Crystal & System & Theory & R(Si-C) in the transition-state geometry, new bond [Å] & R(Si-H) in the transition-state geometry, new bond [Å] & TS bond length of the C–H bond that is cleaved [Å] & Lower bound on ν‡ (imaginary mode, absolute value) [cm⁻¹] \\
\hline
4H-SiC(000-1):H & reaction SiHCl(g) + H* → SiH2Cl* (insertion in a surface bond) at a surface C atom, lateral cell area of 0.98 nm² & r2SCAN+rVV10 & 2.26 & 1.52 & 1.50 & 1164 \\